Computed values

Q: What does HISS give for a substitutional Si impurity at the C site (Si_C) (site 1 of 2) in Mo2C (#162) (1/9 substitution)?
A: The density of states within about 0.4 eV of the Fermi energy is 0.412 states/eV per atom.

Q: What does DFT-HSE06 give for HgCd3Se2Te2 (#6)?
A: The theoretical maximum bandgap in the neighbourhood of the Fermi energy is 0.539 eV and the theoretical E_gap (HOMO-LUMO) is 0.539 eV.

Task: estimate the DFT-HSE06 result for the (110) surface of Rb2PtH6 (Fm-3m) (8.9 Å film).
Answer: EA 1.2 eV

Task: estimate the DFT-r2SCAN result for Ru substituting for Co (next to 4 Co and 8 Fe) in Fe4Co3Pd (I4/mmm) (1 in 12).
Answer: energy of substitution 0.5 eV

Task: estimate the PET-OMat-S (machine-learned potential) result for Cd3MgSe2Te2 (#8).
Answer: G_VRH 14.43 GPa, aggregate Young's modulus Y (VRH) 38.53 GPa, highest Γ-point phonon frequency of the simulation cell 264.5 cm⁻¹, Poisson's ratio (Voigt–Reuss–Hill average) 0.335, polycrystalline longitudinal sound velocity 3.416 km/s and v_t (polycrystal) 1.700 km/s

Q: What does SevenNet-0 (machine-learned potential) give for a substitutional Se impurity at the O site (Se_O) in Bi2O2Te (#139) (1/10 substitution)?
A: The energy of substitution is 3.2 eV.

Q: What does r²SCAN+D3(BJ) give for NbTa2ZrN4 (11-20) (#187) (7.5 Å thick)?
A: The work function φ is 4.0 eV.

Task: estimate the DFT-PBEsol result for a substitutional Hg impurity at the Zn site (Hg_Zn) in ordered Mg0.75Zn0.25Pt (#12) (1/4 substitution).
Answer: density of states within about 0.4 eV of the Fermi energy 0.257 states/eV per atom

Q: What does DFT-HSE06 give for Be substituting for Mg (4-fold site) in Mg3Nb6O11 (P-3m1) (1 in 9) (remark: doubtful: it includes the strain energy of another functional's geometry)?
A: The energy of substitution is 1.4 eV.

Q: What does DFT-PBEsol give for In2ZnLaMg (#119) (remark: without LO-TO splitting)?
A: The highest-frequency Γ mode without LO–TO splitting is 245 cm⁻¹.

Task: estimate the r²SCAN-L result for a neutral Ir-site vacancy (v_Ir) in IrV3 (#225) (32-atom supercell).
Answer: density of states within about 0.4 eV of the Fermi energy 0.769 states/eV per atom

Q: What does HISS give for a substitutional vanadium impurity at the Hf site in MoHf2O6 (#12) (25% V substitution) (remark: doubtful: the cells may differ in a second way, such as a distortion that only some of them made, so their differences needn't come from the stated change)?
A: The theoretical maximum bandgap in the neighbourhood of the Fermi energy is 2.143 eV and the theoretical E_gap (HOMO-LUMO) is 2.143 eV.